Simulation summary

Q: What does DFT-r2SCAN give for a F dopant on an O site (F_O) in cubic scandium oxide [#206] (net charge -1 e)?
A: The Sc Bader charge (one atom, 2.1 Å from the defect center) is 2.07 e, the Sc Bader charge (one atom, 2.2 Å from the defect center) is 2.08 e, the Sc Bader charge (one atom, 2.3 Å from the defect center) is 2.07 e, the Sc Bader charge (one atom, 2.6 Å from the defect center) is 1.54 e, the average Bader charge of 2 O atoms 2.7 Å from the defect center is -1.39 e and the average Bader charge of 3 O atoms 2.8 Å from the defect center is -1.39 e.

Task: estimate the DFT-r2SCAN result for an O atom (bonded to 2 Ga and 1 Zn; 3.37 Å from the defect) at an O vacancy holding one H (charge -1; as H on metal; the missing O was bonded to 1 In, 1 Ga and 2 Zn; nearest metals Ga at 1.5 Å, Zn at 1.9 Å, Zn at 2.6 Å, In at 2.7 Å and Ga at 3.6 Å) in amorphous oxide with a metal composition of In:Ga:Zn = 1:3:2 (remark: not checked against measurements; a learned potential made the glass; it may ionize in a larger cell; metals trap two of the electrons, and in HSE06 such forms are almost never as stable as charge +1; without the cell's charged background, about 0.2 eV higher per unit of positive charge; with the core hole its sign may differ).
Answer: initial-state O 1s core-level binding energy shift relative to the O average in the defect-free film 0.20 eV and ΔEB(O 1s, initial state) with respect to the same site in the defect-free cell -0.15 eV

Task: estimate the DFT-PBEsol result for Cd-doped Pbcn HfO2 (9.38 cat.% Cd) with compensating O vacancies on 4.69% of O sites (zero external stress, random alloy modelled by one Hf29Cd3O61 SQS) (remark: not checked against measurements).
Answer: pseudocubic lattice parameter, shortest axis 4.935 Å, intermediate pseudocubic lattice parameter 5.238 Å and longest pseudocubic lattice parameter 5.704 Å

Task: estimate the rev-vdW-DF2 result for RuO adsorbed on Ru(0001) precovered with 3.9 O per nm² (1.02 nm² cell).
Answer: Bader charge on the adsorbate (net) -0.05 e, change in work function due to adsorption 0.68 eV and largest harmonic frequency of the adsorbed species 911 1/cm